First-principles data

- Sc7Au2Te2 [Imm2]: r2SCAN+rVV10 heat of formation -0.86 eV/atom
- Al2CoMg [Cmcm, no. 63]: DFT-r2SCAN heat of formation -0.18 eV/atom
- Al2CaN4Si [I-42m, no. 121]: DFT-HSE06 heat of formation -1.25 eV/atom
- FeSb3Zr5 [P6_3/mcm, no. 193], spin-restricted: DFT-r2SCAN heat of formation -0.63 eV/atom